Computed values

| compound | system | functional | remark | result |
|---|---|---|---|---|
| fluorine transfer from adsorbed Ta(NH<sub>3</sub>)F<sub>2</sub> to the N-terminated ε-TaN(10-11) surface to form adsorbed Ta(NH<sub>3</sub>)F | - | rev-vdW-DF2 | this method puts whole depositions too far uphill | Δ<sub>r</sub>E for separately adsorbed species -0.18 eV |
| SiBrCl(a) → SiBr(a) + Cl(a) on the Si-terminated (111) face of TiSi<sub>2</sub>, Strukturbericht C54 | - | RPBE//rev-vdW-DF2 | not checked against measurements | Δ<sub>r</sub>E for separately adsorbed species 0.20 eV |
| CF_ad → C<sub>ad</sub> + F_ad on the (0001) surface of Ru | - | r2SCAN+rVV10//rev-vdW-DF2 | not checked against measurements | Δ<sub>r</sub>E for separately adsorbed species -0.53 eV |
| the reaction SiH* → H* + Si* on Rh(211) | - | optB88-vdW//rev-vdW-DF2 | not checked against measurements | Δ<sub>r</sub>E for separately adsorbed species -0.33 eV |
| amorphous Si<sub>3</sub>N<sub>4</sub> substrate covered with NH<sub>2</sub> at 4.3 per nm² and NH at 4.3 per nm² | etch step (*N)2(*NH)SiF + H2O(g) → (*N)(*NH)SiF(OH) + *NH (H2O breaking the Si-N back bond (to *N)), Si center, neighbors before reaction F (1.61 Å), N (1.70 Å), N (1.78 Å) and N (1.82 Å), scission of the 1.82 Å bond, 1.16 nm² cell | rev-vdW-DF2//r2SCAN+rVV10 | not checked against measurements; its edge-sharing tetrahedra may be unusually reactive; one patch of a glass that a learned potential made; one site of one small amorphous model; the surface is metastable, as it has a lower form | energy change on forming the product from the separated reactants -1.74 eV |
| a-HfO<sub>2</sub> (6.7 OH/nm²) | reaction [C4H9S]* + Hf(MeCp)2Me2 → Me* + [C4H9S]Hf(MeCp)2Me (Hf(MeCp)2Me2 = dimethylbis(methylcyclopentadienyl)hafnium) at a full inhibitor layer of butanethiol (bound by BuSH + OH* → C4H9S* + H2O; 3.3 per nm²), surface cell area 1.19 nm² | ωB97M-V//r2SCAN+rVV10 | not checked against measurements; one patch of a glass that a learned potential made; the separated products may be too high | reaction energy including product desorption, relative to the separated reactants 0.41 eV |
| RuHF4* → RuF4* + H* on the Al-terminated RuAl(100) surface | - | optB88-vdW//rev-vdW-DF2 | this method puts whole depositions too far uphill | Δ<sub>r</sub>E for separately adsorbed species -0.28 eV |
| HCN(ads) → CN(ads) + H(ads) on hexagonal MoSi<sub>2</sub>(10-11) (Si termination) | - | RPBE//rev-vdW-DF2 | not checked against measurements; the surface itself rearranges | Δ<sub>r</sub>E for separately adsorbed species 0.13 eV |
| the reaction COH* → OH* + C* on Mo(111) | - | RPBE//rev-vdW-DF2 | not checked against measurements | Δ<sub>r</sub>E for separately adsorbed species -1.22 eV |
| Si(100)-(2×1) surface with every surface dimer terminated by one Cl per atom | etch step (*Ge)SiCl3 + Cl(g) → *Ge• + SiCl4(g) (Cl• breaking the last Si-Ge back bond, from the Si side; once the site has reacted with 2 Cl2; Ge in place of three of the site's Si neighbours), 1.18 nm² supercell | rev-vdW-DF2//r2SCAN+rVV10 | not checked against measurements; includes the strain of a crowded layer; other bonds change too; without the halogen atom's spin-orbit coupling | reaction energy at infinite separation of both reactants and products -4.19 eV; energy change from the separated reactants to the products as adsorbed, desorption not included -4.49 eV |
| I atom transfer from adsorbed SiBr<sub>2</sub>I to the Si-terminated (112) surface of tetragonal WSi<sub>2</sub>, leaving SiBr<sub>2</sub>* | - | RPBE//rev-vdW-DF2 | not checked against measurements | Δ<sub>r</sub>E for separately adsorbed species -0.37 eV |
| bare Cu(111) | reaction HfCp(NMe2)3 → C11H22HfN3* + H* (by C-H scission; HfCp(NMe2)3 = (cyclopentadienyl)tris(dimethylamido)hafnium) at a full inhibitor layer of aniline (bound by aniline → C6H6N* + ½ H2; 5.4 per nm²), less one molecule per cell,, 1.48 nm² cell | r2SCAN+rVV10 | not checked against measurements; a product has no bond to the surface, and might desorb | reaction energy with the products still adsorbed, referenced to the separated reactants 0.09 eV |
| amorphous TiO2 with 4.1 OH per nm², carrying the product of O-H* + Ru(PhEt)(Et-chd) → O-Ru(PhEt)(Et-chd·H)* | reaction Ru(PhEt)(Et-chd·H)* + H2 → Ru(Et-chd·H)(H2)* + PhEt (with the co-reactant's H-H bond parted), 1.46 nm² cell | optB88-vdW//r2SCAN+rVV10 | not checked against measurements; one patch of a glass that a learned potential made; the precursor's own reaction is doubtful | reaction energy including product desorption, relative to the separated reactants 1.14 eV |
| reaction Al(EtCp)Cl2* → AlCl2* + (EtCp)* on Al/Ni-terminated NiAl(110) | - | optB88-vdW//rev-vdW-DF2 | this method puts whole depositions too far uphill | Δ<sub>r</sub>E for separately adsorbed species 0.27 eV |
| CH<sub>3</sub>CH(CH)NC(CH<sub>3</sub>)O + O → CH<sub>3</sub>CH(C)NC(CH<sub>3</sub>)O + OH reaction with all species adsorbed on Co(0001) | - | r2SCAN+rVV10//rev-vdW-DF2 | not checked against measurements | Δ<sub>r</sub>E for separately adsorbed species 0.20 eV |
| surface reaction CCN* → C2* + N* on the Si-terminated IrSi(011) surface (axes b < a < c) | - | r2SCAN+rVV10//rev-vdW-DF2 | not checked against measurements | Δ<sub>r</sub>E for separately adsorbed species 1.47 eV |